Calculations on Ca2 Li1 Pd2 (space group Immm, no. 71) (element: Li) with r2SCAN, harmonic yield a lowest optical phonon at Γ (negative if imaginary) by r2SCAN of 98 cm⁻¹, a highest phonon at Γ without the LO shift by r2SCAN of 386 cm⁻¹, a lowest phonon among the waves that double the cell (negative if imaginary) by r2SCAN of 57 cm⁻¹, a most imaginary phonon (negative, or 0 if there is none) by r2SCAN of 0 cm⁻¹, a top of the phonon spectrum by r2SCAN of 394 cm⁻¹ and a mean phonon frequency by r2SCAN of 163 cm⁻¹.
With r2SCAN+rVV10, harmonic, we obtain for Co3 Pa3 Sb4 (space group I-43d, no. 220) (element: Sb) a lowest optical phonon at Γ (negative if imaginary) by r2SCAN of 77 cm⁻¹, a highest phonon at Γ without the LO shift by r2SCAN of 240 cm⁻¹, a lowest phonon among the waves that double the cell (negative if imaginary) by r2SCAN of 54 cm⁻¹, a most imaginary phonon (negative, or 0 if there is none) by r2SCAN of 0 cm⁻¹, a top of the phonon spectrum by r2SCAN of 243 cm⁻¹ and a mean phonon frequency by r2SCAN of 144 cm⁻¹.